Calculated properties

At the r2SCAN+rVV10 level, wolframite-type TaScO4 shows a static εr of 21.7.